First-principles data

Calculations on WMoS4 [R3m] (+3% biaxial strain in the (0001) plane, other dimensions held) with PBE+D3(BJ) yield an electron effective mass of 0.60 m_e.

Calculations on ordered Cd0.2Mg0.8S [#156] with DFT (PBEsol) yield an electron effective mass of 0.29 m_e.

Calculations on Al2 In1 N6 Sc3 [#156] with SCAN yield an electron effective mass of 0.45 m_e.

With DFT (PBE), we obtain for ordered Mg0.25Cd0.25Zn0.5O [#38] (ε_[010] = +1.5%, uniaxial) an electron effective mass of 0.18 m_e.

Calculations on ordered LiNb0.5Ta0.5O3 [#146] with DFT-LDA (remark: doubtful) yield an electron effective mass of 3.27 m_e.

Calculations on ordered HfSn0.5Si0.5O4 [#119] with DFT (PBEsol) yield an electron effective mass of 0.54 m_e.

With DFT (PBE), we obtain for ordered Ge0.75Si0.25 [#166] (+0.5% isotropic strain within the (0001) plane) (remark: doubtful: the gap is so narrow that the bands may be inverted) an electron effective mass of 0.06 m_e.

With mBJ, we obtain for Cd2 Te3 Zn1 [#8] (ε_[001] = -1%, uniaxial) an electron effective mass of 0.15 m_e.

Experimentally, SiO2 (amorphous) has an electron mass of 0.5 m_e (film, tunnelling effective mass, thermally grown thin oxide, Fowler-Nordheim tunnelling). Calculations on β-quartz silicon(IV) oxide (+1% isotropic strain within the (10-10) plane) with DFT (PBEsol) yield an electron effective mass of 0.52 m_e.

Calculations on Bi3 N8 V3 [#6] with r2SCAN+D3(BJ) yield an electron effective mass of 0.85 m_e.

With DFT (PBEsol), we obtain for a freestanding sheet of S2 Se4 Sn3 (remark: doubtful) an electron effective mass of 0.33 m_e.

With revPBE, we obtain for BaSrTi2O6 [P4/mmm] (-1.2% biaxial strain in the (100) plane) an electron effective mass of 0.59 m_e.

With vdW-DF2, we obtain for aluminum orthotantalate [#119] (remark: doubtful) an electron effective mass of 0.58 m_e.

Calculations on ordered Ba3Si0.5Ge0.5O5 [#121] (+1% isotropic strain within the (110) plane) with DFT (PBEsol) yield an electron effective mass of 0.48 m_e.

Calculations on MgCdZnTe3 [P3m1] with PBE+D3(BJ) yield an electron effective mass of 0.11 m_e.

With DFT (PBEsol), we obtain for Al2 O6 Sc1 Y1 [#164] an electron effective mass of 0.42 m_e.